An O atom (bonded to 1 In, 1 Ga and 1 Zn; to 1 In, 1 Ga and 2 Zn without the defect; 2.67 Å from the defect) at an O vacancy holding one H (charge +1; as H on metal; the missing O was bonded to 1 In, 1 Ga and 1 Zn; nearest metals Ga at 1.9 Å, Zn at 2.2 Å, Zn at 2.7 Å, In at 3.0 Å and Ga at 3.7 Å) in amorphous In-Ga-Zn oxide (In:Ga:Zn = 2:1:2) was studied in DFT-r2SCAN (remark: not checked against measurements; a learned potential made the glass; without the cell's charged background, about 0.2 eV higher per unit of positive charge; with the core hole its sign may differ), where its initial-state O 1s core-level binding energy shift relative to the O average in the defect-free film equals -0.07 eV and its initial-state ΔBE(O 1s) vs. the same atom without the defect equals 0.14 eV.
Within r2SCAN+rVV10, the reaction O-H* + O-Ti(OH)3* → (O)2Ti(OH)2* + H2O (condensation; following O-H* + TiCl4 → O-TiCl3* + HCl and then O-TiCl3* + H2O → O-TiCl2(OH)* + HCl and then O-TiCl2(OH)* + H2O → O-TiCl(OH)2* + HCl and then O-TiCl(OH)2* + H2O → O-Ti(OH)3* + HCl; the grafted Ti is bonded to one O and two OH of the surface) on hydroxylated α-Al2O3(0001) slab carrying 15.3 bridging OH groups per square nanometre (calculated in a cell of 1.37 square nanometers) is found to have a vacuum-referenced highest occupied level of the unreacted slab of -5.98 eV, a vacuum-aligned lowest empty level of the slab before the surface reaction of -1.74 eV and an outward dipole change Δμ per cell (TS − initial surface) of 0.10 e Å.
Within r2SCAN+rVV10, a C atom (bonded to H and 2 C, and to Ge of the surface; one of 2 alike) of intact adsorbed Ru(EtCp)2 on clean Ge(100)-p(2×2) surface with asymmetric dimers (surface coverage 0.78 nm⁻²) (remark: partly dissociated, with a bond stretched by over 18%) is found to have a bond length d(C-H) of 1.09 angstrom, a shortest C–C bond of 1.41 angstrom, an upper end of the C–C bond-length range of 1.49 angstrom, a length of the C-Ge bond to the substrate of 2.34 angstrom and a z − z(top heavy atom of the adsorbate-free surface) of 1.0 angstrom.
Within DFT-r2SCAN, B on Si's site next to Si on N's site in beta-Si3N4 [P63/m] (on the N site with 3 Si neighbours at a mean 1.73 Å, net spin 0 μB at charge +2 and 1 μB at charge +1) (remark: from an extrapolated curve; such barriers missed their lab check, and real ones can be far lower) is found to have an electron capture barrier E_b (classical, CCD, initial charge state q = +2) of 2.05 eV.
[AsO(PO4)(OH)]³⁻ dissolved in water (trigonal pyramidal, singlet, ligand bound by 1 phosphoryl O; ligand, in any protonation state: phosphate) was studied in B3LYP-D4/C-PCM with no outer waters, where its largest harmonic wavenumber equals 3197 cm^-1.
wz-GaN:Mg,Sn with 16.7% Mg and 16.7% Sn as percentages of all cation sites (σ = 0, Ga32Mg8Sn8N48 SQS (one configuration), homogeneous P reversal, wurtzite → h-BN-like → inverted wurtzite) was studied in HSE06 on r2SCAN+rVV10 geometries, where its calculated E_g (at the transition state) equals 1.74 eV.
a vacuum-separated Hf0.5Zr0.5O2 (011) slab containing 8 cation layers and constructed from the monoclinic structure (space group P21/c) (Hf/Zr alternating plane by plane, coverage of 3 added O (as peroxide) per 38 Å² on each face) was studied in r2SCAN+rVV10 (remark: not checked against measurements), where its surface stress component parallel to the 5.11 Å lattice vector (positive = tensile) equals -1.64 N/m, its surface stress perpendicular to the 5.11 Å cell edge (tensile positive) equals 0.99 N/m and its absolute value of the shear surface stress τ_xy with x parallel to the 5.11 Å lattice vector equals 0.55 N/m.
Bi interface diffusion at the Cu(111) ∥ Ru(0001) CSL interface (commensurate 13:12 supercell, rotated 16.1°, with Ru strained -2.7%/-2.7%) was studied in DFT-r2SCAN (remark: this method missed its lab check; an idealized interface), where its segregation energy referenced to the solute's lowest-energy site in bulk Cu (negative values favor segregation) equals -0.49 eV.
Within optB88-vdW//rev-vdW-DF2, the reaction Ru(CH3)Cp(CO)2* + H* → RuCp(CO)2* + CH4* on Ru(0001) precovered with 10.1 H per nm² (1.59 nm² of surface per periodic cell) (remark: the same calculation in rev-vdW-DF2 missed its lab check on clean surfaces' barriers; the search may have missed a lower arrangement of the layer) is found to have an activation energy relative to the separately adsorbed reactants of 1.12 eV.
Within DFT-r2SCAN, Cu substituting for Si at the coincidence interface of tetragonal MoSi2(110) with bcc Ta(110) (one solute atom per 1.06 nm², matched at 3:7 surface cells, rotated by 24.7°, Ta strained by 1.4% and -3.1%) (remark: this method missed its lab check; an idealized interface, with no sites tried inside the Ta; the conductor would break within itself first) is found to have a Δ(2γ_int) per solute atom in the Rice-Wang model, solute on the Ta fracture surface (negative = embrittling) of -0.02 eV and a change in ideal work of separation per area, solute remaining on the Ta surface of 0.00 J/m2.
The reaction Cl* + H* → HCl(g) (recombinative desorption) at neighbouring atoms of two dimers in one row (Si-Cl and Ge-H) on otherwise H-covered Si0.75Ge0.25(001)-2×1, strained to the lattice of Si (−1.0%) (2.36 nm² cell) was studied in RPBE//r2SCAN+rVV10 (remark: r2SCAN+rVV10 missed its lab check on barriers; a lower path may exist; one random arrangement of the alloy; the saddle may be that of another motion), where its activation barrier equals 2.49 eV, its E_a,rev (from adsorbed products) equals -0.05 eV and its effective energy barrier including the desorption step (largest climb from any state to any later state) equals 2.54 eV.
Within HSE06-D3(BJ)//r2SCAN+rVV10, the etch step H(g) → H (on the site's own Si), with the surface's Si-C parted (the first reaction of H• near the Si-O back bond of (*CH2)2(*O)SiF; CH2 in place of two of the site's O neighbours) on single-silanol-terminated (101) surface of α-cristobalite SiO2 with a hydroxyl density of 4.9 nm⁻² (computational cell spanning 1.63 nm² in the surface plane) (remark: not checked against measurements) is found to have a ΔE_ads prior to reaction (< 0 when bound) of -0.08 eV and an E_rxn (product minus isolated reactants) of 0.22 eV.